First-principles data

a-SiO2 with 4.1 surface OH sites per nm², band of the Si-O stretch of OH bonded to Si (mixed with the Si-O stretch of O bonded to Hf and Si; the higher in wavenumber of 2 such; one mode per cell) at the reacting site after the step O-H* + O-HfI3* → (O)2HfI2* + HI (earlier: HfI4 binds at O-H and loses I as HI), cell area 1.5 nm² | DFT (PBEsol) (remark: not checked against measurements; one small patch, and a learned potential made the glass; the product may have lower forms) | infrared band strength per cell for out-of-plane polarisation 49 km/mol